First-principles data

1. WO3 [I-42d]: r²SCAN+U (remark: without LO-TO splitting) highest zone-center phonon 1006 cm-1
2. Zn2SiO4-III: G₀W₀@r²SCAN, with spin-orbit coupling where it matters, at 300 K density-of-states mass of the holes by G0W0 2.34 mₑ
3. VGaO4 [C2/m]: a learned potential, harmonic, on a structure that the potential relaxed and DFT didn't lowest optical phonon at Γ (negative if imaginary) by a learned potential 106 cm⁻¹, highest phonon at Γ without the LO shift by a learned potential 972 cm⁻¹, lowest phonon among the waves that double the cell (negative if imaginary) by a learned potential 68 cm⁻¹, most imaginary phonon (negative, or 0 if there is none) by a learned potential 0 cm⁻¹, top of the phonon spectrum by a learned potential 1061 cm⁻¹, mean phonon frequency by a learned potential 411 cm⁻¹
4. CuNi4Ti4ScGe5 [R3m]: HSE06 formation energy -0.71 eV/atom
5. Ba3Pb3TiNb4O18 [R3m]: HSE06 volume 13.6 Å³/atom
6. BaNb3O8 [Amm2]: r2SCAN width of the clear window above the lowest plasmon 1.94 eV, width of the hyperbolic range of photon energy 0.02 eV, chroma C* 12, lightness L* 37, redness a* -1, yellowness b* -12
7. Sc4Ag3NaS8 [R3m]: r2SCAN density 3.93 g/cm³, energy above competing phases 4 meV/atom, cohesive energy 4.66 eV/atom
8. CaKH3 [Pnma]: HSE06 magnetic moment 0.00 μB/atom
9. In6BeAs4Se4 [P-42m]: r²SCAN+rVV10 shear modulus 25 GPa, Young's modulus 65 GPa
10. CsBr2Cl [P63/mmc]: HSE06+D3 volume 32.1 Å³/atom
11. monoclinic wolframite-type WCuO4 [P2/c]: derived from Berry phases for the Born charges (r²SCAN+U) largest principal Born charge of W 7.38 e
12. CaZnO2 [P3m1], (01-11) surface: r2SCAN surface energy 0.67 J/m2